DFT results

At the DFT-r2SCAN level, a single N atom inserted into amorphous MoN (averaged over supercells, most stable site in each) (remark: a most stable site has a host atom moved to another place, and a lower one may have been missed; a learned potential made the glass) shows a distance from N to the nearest host atom of 1.98 Å and a coordination number of N of 4.

According to r2SCAN ΔSCF on HSE06 geometries, a Si atom (bonded to 3 Si at 2.30 to 2.36 Å; 0.0 Å from the defect's centre; 1.8 Å into the Si from the interface) at a Si dangling bond (backed by three Si, a centre of the Pb family) (charge -1; 1.8 Å into the Si from the interface) in a stack of (110)Si/SiO<sub>2</sub> structure (model no. 2) (remark: atoms' shifts narrowly missed their lab check; one small model of the interface; the frozen core made Si's shifts 12% too large in test molecules) has an E<sub>B</sub>(Si 2p, with defect) − E<sub>B</sub>(Si 2p, same atom without defect) of -1.47 eV.

At the HSE06-D3(BJ)//r2SCAN+rVV10 level, the reaction O-H* + MoO2Cl2 → O-MoO2Cl* + HCl (first ligand exchange) on amorphous InGaZnO<sub>4</sub> with 6.9 OH groups per square nanometer (1.16 nm² surface cell) (remark: r2SCAN+rVV10 missed its lab check on barriers; one patch of a glass that a learned potential made) shows an activation energy from the adsorbed state of 0.73 eV, an apparent activation energy (TS relative to the separated reactants) of -1.15 eV, a reverse activation energy from the adsorbed products of 0.28 eV and an overall barrier height, largest energy difference between any state and a later, higher one, counting desorption of 0.79 eV.

According to PBE0-D3(BJ)//ωB97X-D3(BJ), the gas-phase dissociative ionization e⁻ + GeH2(OMe) → GeH2 + OCH3⁺ (rearranged) + 2 e⁻ (remark: not checked against measurements) has a thermochemical threshold at 0 K of 9.94 eV.

According to DFT-HSE06, the complex formed by the H interstitial and a substitutional Sn atom in diamond-cubic Ge (Fd-3m, #227) (spin state with total moment 0 μB for defect charge +1 and 1 μB for defect charge 0, metastable form of the defect at charge +1) (remark: one charge is never the lowest (negative U); the pair isn't bound at some charges; one charge would lose its carrier to a band) has a total mass-weighted distortion ΔQ (+1/0) of 2.06 amu^½ Å and a max. atomic displacement, +1/0 of 0.14 angstrom.

At the ωB97M-V//r2SCAN+rVV10 level, the reaction N-H* + Ru(EtCp)2 → N-Ru(EtCp)* + EtCpH (Ru(EtCp)2 = bis(ethylcyclopentadienyl)ruthenium) at a full inhibitor layer of butanal (bound by butanal → C4H8O*; 0.9 per nm²) on amorphous Si3N4 with 4.3 NH2 and 4.3 NH per nm² (1.16 nm² cell) (remark: not checked against measurements; its edge-sharing tetrahedra may be unusually reactive; one patch of a glass that a learned potential made; the slab has a lower form) shows an apparent barrier (transition state vs. separated reactants) of 1.84 eV, an activation barrier from the adsorbed state of 3.04 eV, a transition-state energy difference between the inhibited and uninhibited surfaces (inhibited − uninhibited, each at its best site) of -0.15 eV, a ΔE<sub>r</sub> for forming the adsorbed products from the non-interacting reactants of 0.81 eV and a ΔE, separated reactants → separated products of 1.82 eV.

According to r2SCAN+rVV10, a full inhibitor layer of trichloro(propyl)silane (bound by Si(nPr)Cl3 → SiC3H7* + 3 Cl*) on clean W(110) (lateral cell area 1.48 nm², 1.3 molecules per square nanometre) has an E<sub>vac</sub> − E<sub>F</sub> of 4.08 eV.

At the harmonic transition-state theory on optB88-vdW//rev-vdW-DF2 level, the reaction TaBr* + H* → Ta* + HBr* on Al-terminated Al<sub>3</sub>Ta(110) (remark: the same calculation in rev-vdW-DF2 missed its lab check on barriers; a lower minimum lies just before the saddle) shows a log10 of the forward rate coefficient in s⁻¹ per surface site at 200 °C, for unit coverages of the reactants of -9.0, a log10 of the forward rate coefficient in s⁻¹ per surface site at 300 °C, for unit coverages of the reactants of -5.1 and a log10 of the forward rate coefficient in s⁻¹ per surface site at 400 °C, for unit coverages of the reactants of -2.4.

At the PBEsol (partly with r2SCAN force constants) + T-matrix and Boltzmann transport level, a vacancy on In's site in cubic In<sub>2</sub>O<sub>3</sub> (In site with C2 symmetry, charge state -3, free-carrier scattering neglected, defect concentration 1 × 10²⁰ cm⁻³) (remark: the same calculation in r2SCAN missed its lab check on dopants that give free carriers; the defect's scattering is probably a little low; the change in the bonds probably reaches beyond the atoms calculated; a lower structure may have been missed; this charge state may not be the stable one) shows a κ<sub>ph</sub> at room temperature for a 20 nm phonon-boundary scattering length of 3.01 W/mK, a κ<sub>ph</sub> at room temperature for a 100 nm phonon-boundary scattering length of 4.66 W/mK and a κ<sub>ph</sub> at room temperature for a 1000 nm phonon-boundary scattering length of 7.51 W/mK.

According to DFT-r2SCAN, substitutional Bi on the Si site in sinoite (N<sub>2</sub>OSi<sub>2</sub>) has a number of unpaired electrons (q = +1) of 0.0, a number of unpaired electrons (q = 0) of 1, a number of unpaired electrons (q = -1) of 0.0, a number of unpaired electrons (q = -4) of 1 and a μ_Bi in the PAW sphere at defect charge state q = -4 of 0.52 μ_B.

At the PBEsol on HSE06 geometries level, interstitial P in zinc-blende GaP (F-43m) (charge 0, spin 1/2, about Cs symmetry, nucleus: Ga with 4 P at 2.33 to 2.41 Å, 2.78 Å from the atom with the most spin, mean of 2 alike) shows an atomic spin population (Voronoi partitioning) of 0.022 electrons.

At the scalar-relativistic CCSD(T) level, the isolated neutral Cl–I diatomic system (lowest state identified, spin-unrestricted SCF) (remark: unlike r2SCAN's) shows a N<sub>α</sub> − N<sub>β</sub> at R = 0.9 Å of 0.00.

According to HSE06 (partly with r2SCAN force constants) + T-matrix and Boltzmann transport, a substitutional Fe atom in c-Si (defect charge -1, spin moment 1 μ<sub>B</sub>, 1×10²⁰ defects per cm³, phonon-electron scattering not included) (remark: the same calculation in r2SCAN missed its lab check on dopants that give free carriers; leaves out scattering by the defect's spin or reorientation; rough, as its electronic state depends on the k-points) has a mode-averaged phonon-defect scattering rate at 1 THz with only the interatomic force constants (IFCs) perturbed of 6.8 ns⁻¹, a mode-averaged phonon-defect scattering rate at 1.5 THz with only the interatomic force constants (IFCs) perturbed of 130 ns⁻¹, a mode-averaged phonon-defect scattering rate at 2 THz with only the interatomic force constants (IFCs) perturbed of 720 ns⁻¹, a mode-averaged phonon-defect scattering rate at 3 THz with only the interatomic force constants (IFCs) perturbed of 85 ns⁻¹, a mode-averaged phonon-defect scattering rate at 4 THz with only the interatomic force constants (IFCs) perturbed of 130 ns⁻¹ and a mode-averaged phonon-defect scattering rate at 6 THz with only the interatomic force constants (IFCs) perturbed of 110 ns⁻¹.

According to a mean-field microkinetic model on r2SCAN+rVV10//rev-vdW-DF2 (worse than guessing on published processes), the Rh(CH<sub>2</sub>CHCH<sub>2</sub>)<sub>3</sub>/HCOOH thermal ALD process for Rh on Rh(211) (doses: 10 Pa for 2 s then 100 Pa for 10 s, with 5 s purges) (remark: this model missed its lab check; every site acts as a step edge in the model; the precursor already loosens a ligand as it lands; the model has no sink for the precursor's carbon, so any that stays limits growth; the slab's lower magnetic state isn't used; no growth of Rh, with solid C favoured; that may be false, as this functional puts deposition too far uphill; not yet steady) has a net areal density of Rh atoms added per cycle at 200 °C of 0.023 atoms/nm².

At the DFT-r2SCAN level, nitrogen incorporated in place of oxygen in an amorphous oxide of In, Ga and Zn in the atomic ratio 1:3:2 (in place of an O atom that had three Ga neighbors at 1.87, 1.87 and 1.88 Å, Fermi level at the bottom of the conduction band, with 1/2 N<sub>2</sub> and 1/2 O<sub>2</sub> as references) (remark: a learned potential made the glass; not checked against measurements, and a related check on crystals missed; a single hole may be bound too weakly; one site in one model) shows an E<sub>form</sub>, charge state 0 of 4.41 eV.

At the rev-vdW-DF2 level, an ordered monolayer of the phosphonic acid C12H11O3P (R-PO(OH)2 → RPO3H* + H*, R = biphenyl-4-yl, H* on a surface anion) on bare Cu<sub>2</sub>O(111) surface (3.23 molecules/nm², 1 per cell) (remark: this kind of calculation missed its lab check; such tilts were far too large; a non-stoichiometric surface may be more stable; includes a rearrangement of the surface) shows an angle between the chain axis and the surface normal of 44 °.

According to DFT-HSE06, substitutional hydrogen on an oxygen site (H_O) in amorphous Ga<sub>2</sub>O<sub>3</sub> (mean of the values at the individual sites) (remark: a learned potential made the glass; not checked against measurements) has an insertion energy per H into the vacancy from H<sub>2</sub> gas, empty charge state 0, filled charge state +1, E<sub>F</sub> = CBM (negative means favourable) of 0.25 eV and an insertion energy per H into the vacancy from H<sub>2</sub> gas, empty charge state +2, filled charge state +1, E<sub>F</sub> = CBM (negative means favourable) of -1.26 eV.

According to DFT-HSE06, H interstitial in amorphous In-Zn-O (In:Zn = 1:1) (realization no. 7 of the 162-atom cell, electron chemical potential at the CBM, atomic reference ½H<sub>2</sub>) (remark: a learned potential made the glass; not checked against measurements; includes a lasting rearrangement of the glass) has an energy of formation at the most favourable site as a hydroxyl group with two neighbouring trapped electrons (charge -1) of 0.47 eV.

At the rev-vdW-DF2//r2SCAN+rVV10 level, the etch step (*C)3SiH + CH3(g) → (*C)3Si• + CH4(g) (CH3• taking H) on H-terminated 4H-SiC(0001) (one H per surface Si atom) (0.98 nm² surface cell) (remark: r2SCAN+rVV10 missed its lab check on barriers; on the hexagonally stacked one of this polytype's two terraces; semilocal DFT tends to lower or remove radicals' barriers) shows an activation energy from the adsorbed state of 0.04 eV, an E(TS) − E(separated reactants) of -0.07 eV, a reverse activation energy relative to the adsorbed products of 0.90 eV and an overall activation barrier including desorption (largest uphill energy difference from any state to a later one) of 0.11 eV.

According to transition-state theory on ωB97M-V//r2SCAN+rVV10, the reaction O-ZrCl3* + NH3 → O-ZrCl2(NH2)* + HCl (co-reactant's ligand exchange; following O-H* + ZrCl4 → O-ZrCl3* + HCl; the grafted Zr is bonded to one O and one OH of the surface) on α-cristobalite SiO<sub>2</sub>(101) surface with a single-silanol density of 4.9 nm⁻² (1.63 nm² surface cell) (remark: r2SCAN+rVV10 missed its lab check on barriers; the products lie above the transition state) has a log10 of the reaction rate per free site in s⁻¹ from the gas at 1 Torr and 300 °C of -3.2, a log10 of the reaction rate per free site in s⁻¹ from the gas at 1 Torr and 400 °C of -2.3, a log10(k/s⁻¹) from the adsorbed state at 100 °C of -10.5, a log10(k/s⁻¹) from the adsorbed state at 200 °C of -5.4, a log10(k/s⁻¹) from the adsorbed state at 300 °C of -2.1 and a log10(k/s⁻¹) from the adsorbed state at 400 °C of 0.2.

According to ωB97M-V//ωB97X-D3(BJ), gas-phase negative ion formation via e⁻ + SbF<sub>2</sub>Cl → SbF<sub>2</sub> + Cl⁻ (remark: not checked against measurements) has a thermochemical threshold at 0 K of 0.01 eV.

At the ωB97X-D3(BJ) level, gaseous GeEt2⁻ (doublet, anion of: diethylgermanium) shows a stockholder (Hirshfeld) charge on Ge of -0.33 e, a Hirshfeld partial charge of each Et group of -0.33 e, a Hirshfeld spin density on Ge of 0.81 and a Hirshfeld spin population on each ethyl ligand of 0.09.

According to binary-encounter-Bethe (BEB) theory on Hartree-Fock orbitals with an ωB97M-V threshold, gaseous dmae (name: 2-dimethylaminoethoxyl radical) (remark: not checked against measurements) has an energy of the electron-impact ionisation cross-section maximum of 82 eV.

At the LC-ωPBE-D3(BJ)/SMD//B3LYP-D4 level, the aqueous reaction H15FSi10 (SMILES F[Si]12[SiH2][SiH]3[SiH2][SiH]([SiH2][SiH]([SiH2]3)[SiH2]1)[SiH2]2) + H2O → H17FOSi10 (SMILES O[Si]1(F)[SiH2][SiH]2[SiH2][SiH]([SiH3])[SiH2][SiH]([SiH2]2)[SiH2]1) (1 M in pure H2O, no dissociation, no explicit solvent waters) (remark: checked against only a few measurements) shows a free energy of reaction ΔG<sub>r</sub> (T = 25 °C) of -45.9 kJ/mol.